Calculations on W6B4C in Pbam with r2SCAN yield an unscreened Drude plasma energy of 3.33 eV, a minimum Drude plasma frequency over polarization directions of 2.40 eV, a solar-weighted absorptance of an optically thick sample of 38 %, a daylight transmittance of a 10 nm film of 14 %, a hyperbolic bandwidth of 0.00 eV and a mean ε2 over 800–2500 nm (interband only, no Drude term) of 50. Calculations on AlGa4Fe in I4/mcm with r2SCAN yield an unscreened Drude plasma energy of 4.09 eV, a minimum Drude plasma frequency over polarization directions of 3.61 eV, a first (lowest) plasmon energy of 14.94 eV, a solar-weighted absorptance of an optically thick sample of 38 %, a daylight transmittance of a 10 nm film of 13 % and a hyperbolic bandwidth of 0.00 eV. Calculations on BiSnAs2 in R-3m with r2SCAN+rVV10 yield an unscreened Drude plasma energy of 7.55 eV, a minimum Drude plasma frequency over polarization directions of 7.35 eV, a first (lowest) plasmon energy of 16.39 eV, a plasmonic FOM (−Re ε/Im ε) at 633 nm of 1.2, a solar-weighted absorptance of an optically thick sample of 18 % and a daylight transmittance of a 10 nm film of 9 %. Calculations on La2Pt4Ga3 in Cmce with r2SCAN yield an unscreened Drude plasma energy of 2.89 eV, a minimum Drude plasma frequency over polarization directions of 2.53 eV, a first (lowest) plasmon energy of 13.74 eV, a plasmonic FOM (−Re ε/Im ε) at 633 nm of 0.06, a solar-weighted absorptance of an optically thick sample of 42 % and a daylight transmittance of a 10 nm film of 29 %. Calculations on Ga4CuIrY2 in Amm2 with r2SCAN yield an unscreened Drude plasma energy of 3.74 eV, a minimum Drude plasma frequency over polarization directions of 2.72 eV, a first (lowest) plasmon energy of 14.65 eV, a solar-weighted absorptance of an optically thick sample of 46 %, a daylight transmittance of a 10 nm film of 24 % and a hyperbolic bandwidth of 0.00 eV. With r2SCAN, we obtain for InAg5Sr in I-4m2 an unscreened Drude plasma energy of 4.84 eV, a minimum Drude plasma frequency over polarization directions of 4.58 eV, a plasmonic FOM (−Re ε/Im ε) at 633 nm of 1.7, a solar-weighted absorptance of an optically thick sample of 25 %, a daylight transmittance of a 10 nm film of 39 % and a hyperbolic bandwidth of 0.00 eV. Calculations on CuPd2Sb in Fm-3m with r2SCAN yield an unscreened Drude plasma energy of 6.72 eV, a first (lowest) plasmon energy of 12.59 eV, a solar-weighted absorptance of an optically thick sample of 36 %, a daylight transmittance of a 10 nm film of 39 % and a mean ε2 over 800–2500 nm (interband only, no Drude term) of 17. With r2SCAN, we obtain for Sn3PtCa in I4mm an unscreened Drude plasma energy of 3.98 eV, a minimum Drude plasma frequency over polarization directions of 3.79 eV, a first (lowest) plasmon energy of 12.90 eV, a solar-weighted absorptance of an optically thick sample of 39 %, a daylight transmittance of a 10 nm film of 18 % and a hyperbolic bandwidth of 0.00 eV. With r2SCAN, we obtain for Sc4AgGa3 in P4/mmm an unscreened Drude plasma energy of 2.93 eV, a first (lowest) plasmon energy of 13.69 eV, a plasmonic FOM (−Re ε/Im ε) at 633 nm of 0.06, a solar-weighted absorptance of an optically thick sample of 46 %, a daylight transmittance of a 10 nm film of 25 % and a hyperbolic bandwidth of 0.00 eV. Calculations on CuRh5Mg2Si2 in P4/mbm with r2SCAN yield an unscreened Drude plasma energy of 3.38 eV, a minimum Drude plasma frequency over polarization directions of 2.62 eV, a first (lowest) plasmon energy of 19.35 eV, a plasmonic FOM (−Re ε/Im ε) at 633 nm of 0.16, a solar-weighted absorptance of an optically thick sample of 42 % and a daylight transmittance of a 10 nm film of 31 %. Calculations on GaRhLa in P4/nmm with r2SCAN yield an unscreened Drude plasma energy of 3.54 eV, a minimum Drude plasma frequency over polarization directions of 3.35 eV, a first (lowest) plasmon energy of 12.49 eV, a solar-weighted absorptance of an optically thick sample of 46 %, a daylight transmittance of a 10 nm film of 24 % and a hyperbolic bandwidth of 0.00 eV. With r2SCAN, we obtain for Y5Rh4Ga in P4/mmm an unscreened Drude plasma energy of 3.98 eV, a first (lowest) plasmon energy of 11.55 eV, a plasmonic FOM (−Re ε/Im ε) at 633 nm of 0.36, a solar-weighted absorptance of an optically thick sample of 41 %, a daylight transmittance of a 10 nm film of 40 % and a hyperbolic bandwidth of 0.00 eV. With r2SCAN, we obtain for RhFeHf2 in P4/mmm an unscreened Drude plasma energy of 4.80 eV, a minimum Drude plasma frequency over polarization directions of 4.47 eV, a first (lowest) plasmon energy of 13.08 eV, a solar-weighted absorptance of an optically thick sample of 45 %, a daylight transmittance of a 10 nm film of 29 % and a hyperbolic bandwidth of 0.00 eV. With r2SCAN, we obtain for Al2Sc in Cmmm an unscreened Drude plasma energy of 4.19 eV, a minimum Drude plasma frequency over polarization directions of 3.40 eV, a first (lowest) plasmon energy of 15.08 eV, a plasmonic FOM (−Re ε/Im ε) at 633 nm of 0.24, a solar-weighted absorptance of an optically thick sample of 39 % and a daylight transmittance of a 10 nm film of 22 %. With r2SCAN, we obtain for La2Ni4CuGe3 in P-4m2 an unscreened Drude plasma energy of 3.89 eV, a minimum Drude plasma frequency over polarization directions of 2.98 eV, a first (lowest) plasmon energy of 14.47 eV, a plasmonic FOM (−Re ε/Im ε) at 633 nm of 0.19, a solar-weighted absorptance of an optically thick sample of 43 % and a daylight transmittance of a 10 nm film of 32 %. With r2SCAN, we obtain for Ga2Zn8Ag in C2/m an unscreened Drude plasma energy of 5.90 eV, a minimum Drude plasma frequency over polarization directions of 4.91 eV, a first (lowest) plasmon energy of 12.38 eV, a plasmonic FOM (−Re ε/Im ε) at 633 nm of 0.75, a solar-weighted absorptance of an optically thick sample of 21 % and a daylight transmittance of a 10 nm film of 9 %. With r2SCAN, we obtain for ZnTi4SiN2 in P-6m2 an unscreened Drude plasma energy of 3.54 eV, a minimum Drude plasma frequency over polarization directions of 1.70 eV, a first (lowest) plasmon energy of 15.94 eV, a plasmonic FOM (−Re ε/Im ε) at 633 nm of 0.02, a solar-weighted absorptance of an optically thick sample of 42 % and a daylight transmittance of a 10 nm film of 26 %. Calculations on CuRu2Y6 in Immm with r2SCAN yield an unscreened Drude plasma energy of 1.63 eV, a minimum Drude plasma frequency over polarization directions of 1.38 eV, a first (lowest) plasmon energy of 11.21 eV, a plasmonic FOM (−Re ε/Im ε) at 633 nm of 0.01, a solar-weighted absorptance of an optically thick sample of 42 % and a daylight transmittance of a 10 nm film of 21 %. Calculations on ZnZr8C4 in I4/m with r2SCAN yield an unscreened Drude plasma energy of 2.50 eV, a minimum Drude plasma frequency over polarization directions of 2.14 eV, a first (lowest) plasmon energy of 16.46 eV, a solar-weighted absorptance of an optically thick sample of 49 %, a daylight transmittance of a 10 nm film of 36 % and a hyperbolic bandwidth of 0.00 eV. With r2SCAN, we obtain for Hf3In2S6 in C2/m an unscreened Drude plasma energy of 2.85 eV, a minimum Drude plasma frequency over polarization directions of 1.07 eV, a first (lowest) plasmon energy of 8.97 eV, a solar-weighted absorptance of an optically thick sample of 65 %, a daylight transmittance of a 10 nm film of 70 % and a hyperbolic bandwidth of 0.56 eV. Calculations on In2SbTe in P4/mmm with r2SCAN+rVV10 yield an unscreened Drude plasma energy of 6.02 eV, a minimum Drude plasma frequency over polarization directions of 5.85 eV, a first (lowest) plasmon energy of 13.88 eV, a solar-weighted absorptance of an optically thick sample of 39 %, a daylight transmittance of a 10 nm film of 13 % and a hyperbolic bandwidth of 0.00 eV. With r2SCAN, we obtain for ZnAg5Pd6 in Cmmm an unscreened Drude plasma energy of 6.13 eV, a plasmonic FOM (−Re ε/Im ε) at 633 nm of 0.26, a solar-weighted absorptance of an optically thick sample of 36 %, a daylight transmittance of a 10 nm film of 29 %, a hyperbolic bandwidth of 0.00 eV and a mean ε2 over 800–2500 nm (interband only, no Drude term) of 14. With r2SCAN+U, we obtain for Sr3Mn2O5Cl2 in I4/mmm an unscreened Drude plasma energy of 1.97 eV, a minimum Drude plasma frequency over polarization directions of 0.09 eV, a first (lowest) plasmon energy of 1.47 eV, a photon-energy span of the clear window above the plasmon of 0.27 eV, a solar-weighted absorptance of an optically thick sample of 76 % and a daylight transmittance of a 10 nm film of 81 %. Calculations on Ga12PtLa4 in Im-3m with r2SCAN yield an unscreened Drude plasma energy of 3.65 eV, a first (lowest) plasmon energy of 13.61 eV, a plasmonic FOM (−Re ε/Im ε) at 633 nm of 0.27, a solar-weighted absorptance of an optically thick sample of 33 %, a daylight transmittance of a 10 nm film of 15 % and a mean ε2 over 800–2500 nm (interband only, no Drude term) of 52. Calculations on TiCuGa in Imma with r2SCAN yield an unscreened Drude plasma energy of 4.12 eV, a minimum Drude plasma frequency over polarization directions of 3.74 eV, a first (lowest) plasmon energy of 15.91 eV, a plasmonic FOM (−Re ε/Im ε) at 633 nm of 0.13, a solar-weighted absorptance of an optically thick sample of 43 % and a daylight transmittance of a 10 nm film of 29 %. With r2SCAN+rVV10, we obtain for AgAuTe2 in C2/m an unscreened Drude plasma energy of 5.07 eV, a minimum Drude plasma frequency over polarization directions of 3.18 eV, a first (lowest) plasmon energy of 14.80 eV, a plasmonic FOM (−Re ε/Im ε) at 633 nm of 0.37, a solar-weighted absorptance of an optically thick sample of 37 % and a daylight transmittance of a 10 nm film of 35 %. Calculations on A15 Ta3Ge in Pm-3n with r2SCAN yield an unscreened Drude plasma energy of 4.16 eV, a first (lowest) plasmon energy of 20.40 eV, a solar-weighted absorptance of an optically thick sample of 42 %, a daylight transmittance of a 10 nm film of 17 % and a mean ε2 over 800–2500 nm (interband only, no Drude term) of 35. With r2SCAN, we obtain for PdIr2Mg3Y3 in P-62m an unscreened Drude plasma energy of 3.16 eV, a minimum Drude plasma frequency over polarization directions of 2.83 eV, a plasmonic FOM (−Re ε/Im ε) at 633 nm of 0.31, a solar-weighted absorptance of an optically thick sample of 38 %, a daylight transmittance of a 10 nm film of 26 % and a mean ε2 over 800–2500 nm (interband only, no Drude term) of 44. Calculations on In7Cu2La3 in R-3m with r2SCAN yield an unscreened Drude plasma energy of 3.34 eV, a minimum Drude plasma frequency over polarization directions of 3.02 eV, a first (lowest) plasmon energy of 11.80 eV, a plasmonic FOM (−Re ε/Im ε) at 633 nm of 0.15, a solar-weighted absorptance of an optically thick sample of 39 % and a daylight transmittance of a 10 nm film of 18 %. Calculations on Ga4Co3Mn in P4/mmm with r2SCAN yield an unscreened Drude plasma energy of 4.11 eV, a minimum Drude plasma frequency over polarization directions of 3.03 eV, a first (lowest) plasmon energy of 18.77 eV, a solar-weighted absorptance of an optically thick sample of 48 %, a daylight transmittance of a 10 nm film of 28 % and a hyperbolic bandwidth of 0.00 eV. With r2SCAN, we obtain for Ga2CaSi2 in P-3m1 an unscreened Drude plasma energy of 2.76 eV, a minimum Drude plasma frequency over polarization directions of 2.32 eV, a first (lowest) plasmon energy of 0.76 eV, a photon-energy span of the clear window above the plasmon of 0.00 eV, a solar-weighted absorptance of an optically thick sample of 53 % and a daylight transmittance of a 10 nm film of 22 %. With r2SCAN, we obtain for TiPd2Bi in P4/mmm an unscreened Drude plasma energy of 4.83 eV, a minimum Drude plasma frequency over polarization directions of 3.83 eV, a first (lowest) plasmon energy of 12.90 eV, a plasmonic FOM (−Re ε/Im ε) at 633 nm of 0.04, a solar-weighted absorptance of an optically thick sample of 42 % and a daylight transmittance of a 10 nm film of 18 %.